dissociative ionization of gaseous GaF$_{2}$(NH$_{2}$) to GaF$_{2}$⁺ + NH$_{2}$ + 2e⁻ by electron impact / PBE0-D3(BJ)//ωB97X-D3(BJ) (remark: not checked against measurements) / thermochemical onset at 0 K: 12.88 eV
gas-phase reaction e + WOCl$_{2}$ → WCl$_{2}$ + O⁺ + 2e / B2GP-PLYP-D3(BJ)//ωB97X-D3(BJ) (remark: not checked against measurements; a ground state's spin is unsure) / thermochemical onset at 0 K: 21.55 eV
gas-phase dissociative electron attachment e⁻ + Mn(iPr-amd) → Mn + iPr-amd⁻, iPr-amd: N,N'-diisopropylacetamidinato / r²SCAN-D4//ωB97X-D3(BJ) (remark: not checked against measurements) / thermochemical onset at 0 K: 1.36 eV
gas-phase reaction e + TeBr$_{3}$ → TeBr$_{2}$ + Br⁺ + 2e / B2GP-PLYP-D3(BJ)//ωB97X-D3(BJ) (remark: not checked against measurements) / thermochemical onset at 0 K: 12.79 eV
gas-phase dissociative ionization e⁻ + SiH3(NHtBu) → SiH3 + NHtBu⁺ (rearranged) + 2 e⁻ / B2GP-PLYP-D3(BJ)//ωB97X-D3(BJ) (remark: not checked against measurements) / thermochemical onset at 0 K: 9.01 eV
gas-phase dissociative ionization e⁻ + VMe3 → VMe2⁺ (rearranged) + CH3 + 2 e⁻ / ωB97M-V//ωB97X-D3(BJ) (remark: not checked against measurements) / thermochemical onset at 0 K: 8.74 eV
gas-phase dissociative ionization e⁻ + ZrEt → Zr + C2H5⁺ + 2 e⁻ / r²SCAN-D4//ωB97X-D3(BJ) (remark: not checked against measurements; a ground state's spin is unsure; an atom's spin-orbit lowering may be too small) / thermochemical onset at 0 K: 10.67 eV
the gas-phase ion-pair formation e⁻ + SiMe2(OiPr) → SiMe2⁻ + OiPr⁺ (rearranged) + e⁻ / PBE0-D3(BJ)//ωB97X-D3(BJ) (remark: not checked against measurements) / thermochemical onset at 0 K: 8.93 eV